Computed values

* an O vacancy with 2 N in place of 2 O beside it near the interface of amorphous HfO2 on amorphous In2O3, 0.0 Å into the amorphous HfO2 from interface 1: DFT-r2SCAN (remark: one site in one model; one charge is only metastable; involves a charge at which two N have bonded as N2 or its anion; the defect moves or rebonds away from this site; includes a wider rearrangement of the stack; the same calculation in HSE06 missed its lab check) Et − Ev (+3/+2), a-In2O3 1.62 eV, Et − Ev (+2/+1), a-In2O3 2.14 eV, Et − Ev (+2/0), a-In2O3 1.70 eV